Computed values

monoclinic hafnium oxide, H_i–Ca_Hf, M_tot = 1 μ_B at q = +2, M_tot = 0 μ_B at q = +1 by HSE06 (remark: the same atoms are lower as another defect; from an extrapolated curve; such values missed their lab check) → ΔE_rel at q = +2, initial geometry q = +1 1.03 eV, S (q = +2, from the q = +1 geometry) 33
clean RuAl(110) slab, surface Ru atom (bonded to 6 Al and 4 Ru, and to 2 C of the adsorbate; 0.2 Å above the adsorbate-free surface's top heavy atom; one of 3 alike) beside intact adsorbed (benzene)(1,3-cyclohexadiene)ruthenium, θ = 1.00 nm⁻² by r2SCAN ΔSCF on r2SCAN+rVV10 geometries (remark: its lab check passed, but had no case like this; partly dissociated, with a bond stretched by over 18%; its calibration, in a metal, may not carry over; at best metastable, as a reacted form is lower) → Ru 3d5/2 core-level binding energy relative to EF (calibrated against one experimental peak) 279.00 eV
amorphous Ga-Zn-O with Ga:Zn = 1:5, O atom (bonded to 1 Ga and 2 Zn at 1.86 to 1.95 Å), defect-free quenched configuration #6 by r²SCAN (remark: such values missed their lab check; a learned potential made the glass) → C_Q (e²qQ/h) of ¹⁷O 4.49 MHz, asymmetry ηQ of the quadrupole coupling tensor 0.63
4H-silicon carbide, O_C–Mg_Si, lowest-energy configuration for each charge state by r²SCAN (remark: not checked against measurements) → lowest diagonal component of the elastic dipole tensor in its principal axes, for charge state +1 and a Fermi level at the valence band edge (positive if it swells the crystal) 2.9 eV, median eigenvalue of Pij for q = +1 and EF = Ev (positive = lattice expansion) 3.4 eV, most positive principal value of the elastic dipole tensor for charge state +1, Fermi level pinned at the VBM (positive for an expansive defect) 11.8 eV
clean Mo(110), N atom (bonded to 2 C and Al, and to Mo of the surface; one of 3 alike) of intact adsorbed Al(NMe2)3, θ = 0.89 nm⁻² by r2SCAN+rVV10 → N-C bond distance 1.47 Å, N-Al bond distance 1.90 Å, r(N_ads–Mo_surf) 2.39 Å, height along the surface normal, measured from the adsorbate-free slab's topmost heavy atom 2.5 Å
amorphous In-Ga oxide (In:Ga = 1:2), O atom (bonded to 1 In and 2 Ga; 3.83 Å from the defect) at interstitial H (charge -1; as H on metal; nearest metals Ga at 1.8 Å, In at 2.0 Å, In at 2.7 Å, Ga at 3.2 Å and In at 3.4 Å) by LAK on r2SCAN geometries (remark: such values missed their lab check; a learned potential made the glass; usually not the lowest form at this charge; the sign means little, as η is near 1) → C_Q (e²qQ/h) of ¹⁷O 4.42 MHz
amorphous Ga-Zn-O with Ga:Zn = 2:1, O atom (bonded to 2 Ga and 1 Zn; 3.84 Å from the defect) at interstitial H (charge -1; as H on metal; nearest metals Ga at 1.5 Å, Ga at 2.5 Å, Ga at 2.8 Å, Ga at 3.0 Å and Ga at 3.1 Å) by r²SCAN (remark: not checked against measurements; a learned potential made the glass; usually not the lowest form at this charge; without the cell's charged background, about 0.2 eV higher per unit of positive charge; with the core hole its sign may differ) → initial-state O 1s core-level binding energy shift relative to the O average in the defect-free film -0.09 eV, O 1s binding energy shift in the initial-state approximation, relative to the same atom without the defect 0.04 eV
clean Al(111), ordered monolayer of the phosphonic acid C8H19O3P (R-PO(OH)2 → RPO3* + H2, R = octyl), packing density 4.15 molecules/nm², 2 per supercell by rev-vdW-DF2 (remark: this kind of calculation missed its lab check) → monolayer height, measured from the uncoated surface's highest atom to the molecules' highest atom with H omitted 10.4 Å
cubic yttrium oxide [Ia-3, cubic], Sb_Y center, Y sublattice position coordinated by 6 O atoms, mean separation 2.28 Å, total spin magnetization 0 μB (charge state +2), 1 μB (charge state +1) by HISS (remark: one charge is never the lowest (negative U); this method missed its lab check) → (2+/+) level relative to the valence band maximum 4.47 eV, (2+/+) level's depth below the conduction band minimum 1.95 eV
substitution step from [WO(OH)3(H2O)2] + H3PO4 to [WO(H2PO4)(OH)2(H2O)2] + H2O in water, ligand, in any protonation state: phosphate by PBE0-D3(BJ)/SMD//B3LYP-D4 with 12 explicit outer waters (remark: not checked against measurements, and ωB97M-V/SMD's mean absolute error on binding constants is 2.5 log units; a structure keeps a stray imaginary mode) → log K at 25 °C 2.5
gaseous InH(NMe3), name: hydrido(trimethylamine)indium by binary-encounter-Bethe (BEB) theory on G0W0 levels//ωB97X-D3(BJ) (remark: not checked against measurements) → total electron-impact ionization cross section at 50 eV 16.5 Å², total electron-impact ionization cross section at 70 eV 17.2 Å², total electron-impact ionization cross section at 100 eV 16.6 Å², total electron-impact ionization cross section at 200 eV 13.1 Å², total electron-impact ionization cross section at 500 eV 7.80 Å², total electron-impact ionization cross section at 1000 eV 4.77 Å²
h-boron nitride, C_N–Be_B, at the measured lattice, charge 0, spin 1, about C2v symmetry, nucleus: N with 3 B at 1.44 to 1.46 Å, 2.4 Å from the atom with the most spin, mean of 2 alike by HSE06 (remark: the ground state is unsure) → principal component of A(¹⁴N) with the smallest absolute value 4.66 MHz, ¹⁴N HFC principal value Aii (second largest in magnitude) 7.37 MHz, ¹⁴N HFC tensor principal value of greatest magnitude 9.06 MHz, core contribution to A_iso(¹⁴N) -2.06 MHz